Simulation summary

Compound & System & Method & Remark & Lower limit of log10 of the uptake rate on Ru(0001) over that on Al2O3 (150 °C) & Lower limit of log10 of the uptake rate on Ru(0001) over that on Al2O3 (250 °C) & Lower limit of log10 of the uptake rate on Ru(0001) over that on Al2O3 (350 °C) & Upper limit of log10 of the uptake rate on Ru(0001) over that on Al2O3 (150 °C) & Upper limit of log10 of the uptake rate on Ru(0001) over that on Al2O3 (250 °C) & Upper limit of log10 of the uptake rate on Ru(0001) over that on Al2O3 (350 °C) \\
\hline
Ru(0001) (clean) vs. a-Al₂O₃ (7.2 OH nm⁻²) & initial uptake of tricarbonyl(trimethylenemethane)ruthenium after the inhibitor 3-hexyne (100 Pa; a full layer wherever it stays), p_precursor = 10 Pa & transition-state theory on r²SCAN+rVV10 (no better than guessing on published processes) & this method missed its lab check on sticking probabilities; first steps on ideal surfaces, not a film's selectivity; one patch of a glass that a learned potential made; the limits are for a further step that takes 1 s or no time; the slab has a lower form; this approach missed its lab check on selectivity; uptake on Ru(0001) is rough & -13.4 & -10.8 & -8.9 & -11.1 & -8.8 & -5.9 \\